In2AlBi3 (P3m1) by RPBE (remark: doubtful) → density of states within about 0.2 eV of the Fermi level 0.044 states/eV per atom
tetragonal IrSrBaO4 (I4mm), biaxially strained by +2.4% in the (001) plane, cell otherwise fixed by DFT-PBEsol → mean distance to the nearest neighbour 2.177 Å, shortest distance from O to its first shell of neighbours 2.024 Å, longest distance from O to its first shell of neighbours 2.066 Å